{"formula": "MgLa2Al (110)", "sg": "Fm-3m", "case": "t_film = 13.5 Å", "xc": "HSE", "electronic density of states near the Fermi level (within about 0.2 eV) [states/eV per atom]": 0.739}
{"formula": "Y2RuIn3 (10-10)", "sg": "P63/mmc", "case": "t_film = 15.0 Å", "xc": "TASK", "electronic density of states near the Fermi level (within about 0.2 eV) [states/eV per atom]": 0.550}
{"formula": "CoPdZn2 (110)", "sg": "P4/mmm", "case": "t_film = 6.2 Å", "xc": "r²SCAN", "electronic density of states near the Fermi level (within about 0.2 eV) [states/eV per atom]": 0.433, "spin polarisation near the Fermi level [%]": -5.48, "largest local magnetic moment (spin contribution) [μB]": 1.620}
{"formula": "Ta5W", "sg": "Cmmm", "xc": "HISS", "electronic density of states near the Fermi level (within about 0.2 eV) [states/eV per atom]": 0.826}
{"formula": "MnFe2Co", "sg": "Pmm2", "xc": "GGA-PBEsol", "electronic density of states near the Fermi level (within about 0.2 eV) [states/eV per atom]": 1.093, "spin polarisation near the Fermi level [%]": 28.77, "VRH shear modulus G [GPa]": 106.7, "VRH-averaged elastic modulus E [GPa]": 275.7, "largest local magnetic moment (spin contribution) [μB]": 2.363, "polycrystalline Poisson's ratio ν (Hill average)": 0.291}
{"formula": "Sc4CS3", "sg": "I4/mmm", "case": "(100) surface, 7.6 Å film", "xc": "HSE", "electronic density of states near the Fermi level (within about 0.2 eV) [states/eV per atom]": 0.276}
{"formula": "Sc5RhGa4", "sg": "P4/mmm", "xc": "r2SCAN-L", "remark": "doubtful", "electronic density of states near the Fermi level (within about 0.2 eV) [states/eV per atom]": 0.446}
{"formula": "Ni2AgCuAl6", "sg": "P3m1", "case": "(11-20) surface, 8.2 Å film", "xc": "mBEEF", "electronic density of states near the Fermi level (within about 0.2 eV) [states/eV per atom]": 0.307}
{"formula": "Ta2NbGa2 (100)", "sg": "P4/mbm", "case": "t_film = 13.7 Å", "xc": "GGA-PBEsol", "electronic density of states near the Fermi level (within about 0.2 eV) [states/eV per atom]": 0.599}
{"formula": "Y2Zr2N3", "sg": "C2/m", "case": "(001) surface, 11.1 Å film", "xc": "GGA-PBEsol", "electronic density of states near the Fermi level (within about 0.2 eV) [states/eV per atom]": 0.691}
{"formula": "Rh4NiZn (010)", "sg": "C2/m", "case": "t_film = 3.9 Å", "xc": "BLYP+SOC", "remark": "doubtful", "electronic density of states near the Fermi level (within about 0.2 eV) [states/eV per atom]": 1.927}
{"formula": "Au7Zn2Ga2 (010)", "sg": "Imm2", "case": "t_film = 18.5 Å", "xc": "HISS", "electronic density of states near the Fermi level (within about 0.2 eV) [states/eV per atom]": 0.228}
{"formula": "SrInAlGe2", "sg": "P3m1", "xc": "OFR2", "electronic density of states near the Fermi level (within about 0.2 eV) [states/eV per atom]": 0.095}
{"formula": "YScAs (001)", "sg": "P4/nmm", "case": "t_film = 15.5 Å", "xc": "HSE", "electronic density of states near the Fermi level (within about 0.2 eV) [states/eV per atom]": 0.759}
{"formula": "LaNiAu2 (110)", "sg": "Cmcm", "case": "t_film = 11.5 Å", "xc": "r2SCAN+rVV10", "electronic density of states near the Fermi level (within about 0.2 eV) [states/eV per atom]": 0.544}
{"formula": "InSb2Te4", "sg": "R-3m", "xc": "MS-PBEl", "electronic density of states near the Fermi level (within about 0.2 eV) [states/eV per atom]": 0.438}